First-principles data

r2SCAN meta-GGA run on CoPt2O6, (10-10)-oriented slab, thickness ≈ 13 Å, indices referred to the ordered cell finished: theoretical band gap = 0.0 eV
HSE06 hybrid DFT run on tetragonal ZrPt7Ge2 in I4/mmm, tetragonal, (100) face, 4.0 Å slab finished: theoretical band gap = 0.0 eV
GW (G0W0@r2SCAN) run on orthorhombic Rb2PdO2 in Immm, orthorhombic, (010) face, 9.2 Å slab finished: theoretical band gap = 1.4 eV
HSE06+D3 run on monoclinic TiS3 (titanium trisulphide) in P2_1/m, monoclinic finished: theoretical band gap = 1.1 eV [experimental value: band gap 1.3 eV]